First-principles data

We ran r2SCAN on cubic strontium titanate (Pm-3m) (with the lattice vectors of BaTiO3) and found that its average nearest-neighbor distance is 2.164 Å and its mean bond length between the Sr site and its 12 nearest neighbours is 2.827 Å.
When magnesium silicon arsenide (I-42d) (with the lattice vectors of MgSiP2) is calculated with PBEsol, the average nearest-neighbor distance is 2.337 Å and the mean bond length between the As site and its 2 nearest neighbours is 2.282 Å.